First-principles data

Within rev-vdW-DF2//r²SCAN+rVV10, trisilylamine adsorbed on hydroxylated wurtzite ZnO(10-10), with 3.0 terminal OH, 3.0 bridging OH and 3.0 H2O per nm² (coverage 0.75 per nm², reacted: split into Si3NOH9 (with OH from the surface, unbound) and H (on Zn), 1 Si-H bond opened) (remark: not checked against measurements; other products may be lower) is found to have an energy change on reactive adsorption of the gas-phase molecule (negative if exothermic) of -0.88 eV.
Within B2GP-PLYP-D3(BJ)//ωB97X-D3(BJ), the gas-phase dissociative electron attachment e⁻ + SOI2 → SOI + I⁻ (remark: not checked against measurements) is found to have a thermochemical threshold E_th(0 K) of -1.86 eV.
the gas-phase ion-pair formation e⁻ + SiMe2(SiH3) → SiMe2⁺ + SiH3⁻ + e⁻ was studied in B2GP-PLYP-D3(BJ)//ωB97X-D3(BJ) (remark: not checked against measurements), where its thermochemical threshold E_th(0 K) equals 8.71 eV.
an interstitial Li in OSG (SiCOH) (a quarter of bridging linkages CH₂) (charge q = +1, average of all cells) was studied in HSE06 on r²SCAN geometries (remark: not checked against measurements; the glass is a bond-switching model), where its energy barrier to migrate 10 Å from the most stable site equals 0.68 eV.
Within PBE0-D3(BJ)//ωB97X-D3(BJ), dissociative ionization of gaseous CFBr₃ into CBr₃ + F⁺ + 2 e⁻ by electron impact is found to have a thermochemical threshold E_th(0 K) of 21.70 eV.
Within rev-vdW-DF2//r²SCAN+rVV10, the etch step *MoF3 + *F → MoF4(g) (the Mo is an adatom, and takes F from the terrace) on Mo(110) bearing 0.9 terrace F per nm² (1.12 nm² surface cell) (remark: not checked against measurements; a structure isn't fully relaxed) is found to have a ΔE_reaction (product adsorbed, most stable form found) of -0.32 eV.
rocksalt-structured AlN with 16.7% of its cation sites taken by Ca and 16.7% by Zr (cell and ions relaxed to zero stress, single Al₃₂Ca₈Zr₈N₄₈ SQS cell) was studied in r²SCAN+rVV10 (remark: not checked against measurements), where its a lattice parameter equals 4.351 angstrom.
the Sc-terminated ScSi(010) slab with Br substituted at one Sc site 2.6 Å below the surface (axes c < a < b, Br relaxes off the site) was studied in r²SCAN+rVV10 on rescaled rev-vdW-DF2 geometries (remark: the same calculation in rev-vdW-DF2 missed its lab check on pure metals; run without spin, though it may be magnetic), where its energy to replace one scandium atom with bromine, referred to gaseous HBr less half a molecule of H₂ and to solid scandium equals 3.93 eV.
A Ga atom (neighbours O at 1.83, 1.83 and 1.87 Å; nearest metal Ga at 2.82 Å; 2.0 Å from the defect) with the most spin in its sphere at an O vacancy holding one H (charge 0; as H on metal; the missing O was bonded to 3 Ga; nearest metals Ga at 1.7 Å, Ga at 2.0 Å, Ga at 2.2 Å, Ga at 3.0 Å and Ga at 3.4 Å) in glassy Ga₂O₃ was studied in r2SCAN (remark: a learned potential made the glass; this form is never the stable one in HSE06), where its s-like net spin within the atom's PAW radius equals 0.074 electrons, its on-site p spin magnetisation within the PAW radius equals 0.076 electrons and its atomic d spin population ρ_d within the PAW radius equals 0.015 electrons.
Within r²SCAN+rVV10, a gain peak (mostly the Si-H stretch of SiH bonded to three Si; the lower in wavenumber of 2 such) in the infrared difference spectrum (after less before, reacting groups only, field normal to the surface, 20 cm-1 line width) of the step Si-H* + SiMe3(NMe2) → Si-SiMe3* + HNMe2 on hydrogen-terminated silicon (111) with one hydrogen atom on every surface atom (cell area 1.2 nm²) (remark: the product may have lower forms) is found to have a harm. freq. of 2128 cm-1.
Within optB88-vdW//rev-vdW-DF2, the Rh(111) surface with adsorbed Rh(CF₃C(O)CC(CF₃)O) (remark: the same calculation in rev-vdW-DF2 missed its lab check) is found to have an E_f [Rh(s)/H₂O(g)/CH₄(g)/HF(g)/H₂(g) references] of 9.84 eV.
The reaction MoCl5 → MoCl4* + Cl* at a full inhibitor layer of 3-hexyne (bound by hexyne → C6H9* + ½ H2; 3.4 per nm²) on W(110) (clean surface) (in-plane cell area 1.48 nm², pressure of the gas 10 Pa) was studied in transition-state theory on optB88-vdW//r²SCAN+rVV10 (remark: not checked against measurements; each molecule is taken to wait as the bound ion; from a constrained structure, not a true saddle; the adsorbed precursor is ionized, so this holds only at about one per cell; the inhibitors move aside, over an unknown barrier; the top may be a constrained point on the way into the layer; with estimated vibrations), where its Arrhenius parameter E_a for the rate constant from the adsorbed state at 400 °C equals 1.93 eV, its log10[k(400 °C)/s⁻¹] for the adsorbed precursor state reacting equals -2.3 and its log10 of the forward turnover frequency in s⁻¹ at 400 °C, neglecting the reverse reaction equals -5.1.